DFT results

When YPd2B2C (space group I4/mmm, #139) (cell parameters taken from YNi2B2C) is calculated with PW91, the density of states within about 0.2 eV of the Fermi energy is 0.367 states/eV per atom.
We ran PBEsol on HfAg5 (space group F-43m, #216) (pressure: 10 GPa) and found that its density of states within about 0.2 eV of the Fermi energy is 0.607 states/eV per atom.
We ran PBE on CoFe (space group Pm-3m) and found that its density of states within about 0.2 eV of the Fermi energy is 0.643 states/eV per atom, its avg. Fermi velocity v_F is 3.743 10⁵ m/s, its spin polarization ratio near the Fermi energy is -54.25 %, its highest spin magnetic moment among all atomic sites is 2.857 μB and its ΔE relative to P-6m2 is -307.6 meV per atom. In the lab, CoFe (Pm-3m) shows an ordered moment of 2.8 μB (for Fe, ordered alloy, approximate, neutron diffraction and magnetization).
We ran PBEsol on Ge3C (space group P-4m2) and found that its density of states within about 0.2 eV of the Fermi energy is 0.110 states/eV per atom, its modulus of rigidity (Hill average) is 65.75 GPa, its E_VRH is 162.2 GPa, its elastic modulus C11 is 180.1 GPa, its elastic modulus C12 is 54.85 GPa and its elastic modulus C13 is 65.54 GPa.
When HfMo2 (space group Fd-3m) is calculated with LDA, the density of states within about 0.2 eV of the Fermi energy is 0.511 states/eV per atom.
We ran PBE on CoNiSi2 (space group P4/mmm, #123) (-1.2% (100) biaxial strain) and found that its density of states within about 0.2 eV of the Fermi energy is 0.523 states/eV per atom.
When TiHfCN (space group P4/mmm, #123) (+2% biaxial strain in (001), no Poisson relaxation) is calculated with PBE, the density of states within about 0.2 eV of the Fermi energy is 0.325 states/eV per atom, the avg. Fermi velocity v_F is 6.209 10⁵ m/s, the E_strained − E_unstrained is 15.79 meV per atom and the mean biaxial stress (tension positive) is 10.83 GPa.
When AuGaSSe (space group Pmm2, #25) is calculated with LDA, the density of states within about 0.2 eV of the Fermi energy is 0.156 states/eV per atom and the avg. Fermi velocity v_F is 3.385 10⁵ m/s.
When AgAl (space group R-3m, #166) (+2.4% (0001) biaxial strain) is calculated with PBEsol, the density of states within about 0.2 eV of the Fermi energy is 0.356 states/eV per atom, the avg. Fermi velocity v_F is 10.11 10⁵ m/s, the E_strained − E_unstrained is 9.257 meV per atom and the mean biaxial stress (tension positive) is 3.819 GPa.
We ran PBEsol on rock-salt HfC (space group Fm-3m, #225) and found that its density of states within about 0.2 eV of the Fermi energy is 0.146 states/eV per atom.
When Si7C (space group P-43m, #215) (+1.6% biaxial strain in (111), no Poisson relaxation) is calculated with PBEsol, the density of states within about 0.2 eV of the Fermi energy is 0.061 states/eV per atom, the E_strained − E_unstrained is 7.401 meV per atom and the mean biaxial stress (tension positive) is 4.163 GPa.
We ran r2SCAN+rVV10 on Se (space group Pbam, #55) (remark: doubtful) and found that its density of states within about 0.2 eV of the Fermi energy is 0.405 states/eV per atom and its avg. Fermi velocity v_F is 10.06 10⁵ m/s.
When CdCoAsCl (space group R3m, #160) (pressure: 1 GPa) is calculated with PBEsol, the density of states within about 0.2 eV of the Fermi energy is 0.464 states/eV per atom and the avg. Fermi velocity v_F is 2.585 10⁵ m/s.
We ran PBE on ordered InP0.2Sb0.8 (space group R3m, #160) (uniaxial strain ∥ [0001]: -1.5%) (remark: doubtful) and found that its density of states within about 0.2 eV of the Fermi energy is 0.048 states/eV per atom.
When TiNbSiGe (space group Pmm2) (+2% biaxial strain in the (001) plane, other dimensions held) is calculated with PBE, the density of states within about 0.2 eV of the Fermi energy is 0.580 states/eV per atom, the E_strained − E_unstrained is 14.64 meV per atom and the mean biaxial stress (tension positive) is 6.785 GPa.
We ran vdW-DF2 on VNbN2 (space group P63/mmc, #194) (cell parameters taken from VMoN2) and found that its density of states within about 0.2 eV of the Fermi energy is 0.290 states/eV per atom.
When HfZrNi6 (space group P-6m2) (+2% uniaxial strain along [11-20]) is calculated with PBE, the density of states within about 0.2 eV of the Fermi energy is 0.267 states/eV per atom and the E_strained − E_unstrained is 3.124 meV per atom.
When ZrWSi2 (space group Pmmm, #47) is calculated with vdW-DF-cx (remark: doubtful: the k-mesh, or the interpolation on it, may be too coarse), the density of states within about 0.2 eV of the Fermi energy is 0.551 states/eV per atom.
We ran r2SCAN+rVV10 on AgNiAl2 (space group Pmm2, #25) (pressure: 16 GPa) and found that its density of states within about 0.2 eV of the Fermi energy is 0.354 states/eV per atom and its avg. Fermi velocity v_F is 6.849 10⁵ m/s.
When NbTaCr2N2 (space group P4mm) is calculated with PBE (remark: doubtful: the average over energy may be far from the value at the Fermi level itself, and can even change the other way), the density of states within about 0.2 eV of the Fermi energy is 0.369 states/eV per atom.
We ran WC on TaVRu2 (space group P4/mmm, #123) (-2.25% (001) biaxial strain) and found that its density of states within about 0.2 eV of the Fermi energy is 0.832 states/eV per atom and its avg. Fermi velocity v_F is 4.056 10⁵ m/s.
We ran PBE on Zr4CN3 (space group Cmmm, #65) (uniaxial strain ∥ [001]: +1%) and found that its density of states within about 0.2 eV of the Fermi energy is 0.293 states/eV per atom, its E_strained − E_unstrained is 1.352 meV per atom and its uniaxial stress σ (positive in tension) is 3.638 GPa.
When ZrTi2N3 (space group P-3m1, #164) is calculated with LAK, the density of states within about 0.2 eV of the Fermi energy is 0.361 states/eV per atom.
When MoReS4 (space group P-6m2, #187) is calculated with rev-vdW-DF2, the density of states within about 0.2 eV of the Fermi energy is 0.569 states/eV per atom, the spin polarization ratio near the Fermi energy is 11.68 % and the highest spin magnetic moment among all atomic sites is 0.315 μB.